First-principles data

CdI2, atomically thin sheet; PBE+D3(BJ); ionization potential (IP): 6.30 eV
WO2, atomically thin sheet; HSE06; ionization potential (IP): 6.93 eV
Ti2W2MoS10, atomically thin sheet; optB88-vdW; ionization potential (IP): 6.30 eV
GeSe, sheet; HSE06; ionization potential (IP): 4.43 eV
Hf4N4Cl3Br, atomically thin sheet; PBE (remark: doubtful); ionization potential (IP): 6.16 eV
W2ZrS3Se3, sheet; HSE03 (remark: doubtful); ionization potential (IP): 5.92 eV
In6Se5S, atomically thin sheet, uniaxial ε = -2% along the shortest lattice translation; PBEsol (remark: doubtful); ionization potential (IP): 6.12 eV
In2Te3, atomically thin sheet, cell parameters taken from Sb2Te3; PBE+D3; ionization potential (IP): 4.74 eV
VReSe2S2, atomically thin sheet, uniaxial ΔL/L_0 = -1% along the in-plane direction orthogonal to a shortest lattice vector; PBEsol (remark: doubtful); ionization potential (IP): 5.42 eV
Ga2SeS, atomically thin sheet; PBE+SOC; ionization potential (IP): 5.98 eV
Sn3BiSb5Te12, atomically thin sheet; PBE0@PBE; ionization potential (IP): 5.38 eV
SnZrTiS6, atomically thin sheet; HSE03; ionization potential (IP): 6.92 eV
Bi2InSbTe6, sheet; PBEsol (remark: doubtful); ionization potential (IP): 5.09 eV
SnGeSb4Te8, sheet; PBE; ionization potential (IP): 4.75 eV
GeBi2Te4, atomically thin sheet, both in-plane lattice constants changed by -1%; vdW-DF-cx (remark: doubtful); ionization potential (IP): 5.23 eV
WMoS4, atomically thin sheet, both in-plane lattice constants changed by -1%; r²SCAN; ionization potential (IP): 5.97 eV
ZrSSe, atomically thin sheet; WC; ionization potential (IP): 5.74 eV
CoCl2, atomically thin sheet, uniaxial ε = +1% along the shortest lattice translation; r²SCAN; ionization potential (IP): 6.99 eV
SnScSbTe4, atomically thin sheet; LDA (remark: doubtful); ionization potential (IP): 4.51 eV
SnS2, atomically thin sheet; PW91; ionization potential (IP): 6.79 eV
HfZrSiGeTe8, sheet, +2% uniaxial strain along a shortest lattice vector, other dimensions held; optB88-vdW; ionization potential (IP): 4.44 eV
NaBiCl4, atomically thin sheet; PBEsol+D3; ionization potential (IP): 7.47 eV
Bi2SeTe2, sheet; HSE06 (remark: doubtful); ionization potential (IP): 6.33 eV
Ge5SiP6, sheet, +2.4% biaxial strain in its plane; PBEsol; ionization potential (IP): 5.67 eV
WSTe, atomically thin sheet; HSE06+D3(BJ) (remark: doubtful); ionization potential (IP): 5.59 eV
TaReS2Se2, atomically thin sheet; r²SCAN; ionization potential (IP): 5.57 eV
GeP, atomically thin sheet; LDA; ionization potential (IP): 5.80 eV
AlCl3, atomically thin sheet, both in-plane lattice constants changed by -1%; PBEsol; ionization potential (IP): 7.83 eV
In2SeS, sheet, +1.2% uniaxial strain along a shortest lattice vector; HSE06@PBE (remark: doubtful); ionization potential (IP): 6.61 eV
SnGeS2Se2, sheet, -1% uniaxial strain along a shortest lattice vector; MS2; ionization potential (IP): 5.98 eV
PtPI, atomically thin sheet, both in-plane lattice constants changed by +4%; r²SCAN (remark: doubtful); ionization potential (IP): 4.55 eV
ZnGa2Se4, atomically thin sheet, cell parameters taken from ZnGa2S4; PBEsol; ionization potential (IP): 4.25 eV